First-principles data

1. Li2LaIn (Fm-3m): r²SCAN α<sub>V</sub>/3 at 300 K (r2SCAN, full QHA) 22.2 ppm/K, proportion of the positive part of the thermal expansion coefficient α at 300 K cancelled by phonons with Grüneisen parameter γ < 0, from the r2SCAN functional 0.0 %
2. CaCu<sub>2</sub>S<sub>2</sub> (P-3m1): r²SCAN α<sub>V</sub>/3 at 300 K (r2SCAN, full QHA) 23.7 ppm/K, fraction of the positive thermal expansion cancelled by negative-Grüneisen phonons at 300 K (r2SCAN) 0.0 %
3. SrHgPb (P6<sub>3</sub>mc): r2SCAN, fully quasi-harmonic α<sub>V</sub>/3 at 300 K (r2SCAN, full QHA) 31.8 ppm/K
4. ordered Sr<sub>0.5</sub>Ca<sub>0.5</sub>Tl<sub>3</sub> (P4/mmm): r²SCAN α<sub>V</sub>/3 at 300 K (r2SCAN, full QHA) 48.4 ppm/K, fraction of the positive thermal expansion cancelled by negative-Grüneisen phonons at 300 K (r2SCAN) 0.0 %